Within HISS, a Si dangling bond (backed by three Si) with Al in place of the Si near the interface of SiO2 on Si0.75Ge0.25(001) strained to Si (0.8 Å into the Si0.75Ge0.25 from interface 2) (remark: one site in one model; one charge is only metastable; the same calculation in HSE06 missed its lab check) is found to have a transition level above valence band of Si0.75Ge0.25 (0/-1) of 1.42 eV.

S substituting for Si near the interface of HfO2/SiO2 on Si0.75Ge0.25(001) pseudomorphically strained to Si (Si0.75Ge0.25 side, 2.5 Å from interface 1, i.e. the upper (001) face of Si0.75Ge0.25 meeting SiO2) was studied in TASK (remark: one site in one model; includes a wider rearrangement of the stack; the same calculation in HSE06 missed its lab check), where its transition level above valence band of Si0.75Ge0.25 (+1/0) equals 0.52 eV.

Within TASK, a Si vacancy with added H near the interface of pseudomorphic Si0.75Ge0.25 on Si(001) (3.4 Å from interface 1 on the Si side) (remark: one site in one model; the same calculation in HSE06 missed its lab check) is found to have a transition level above valence band of Si0.75Ge0.25 (0/-1) of 0.39 eV.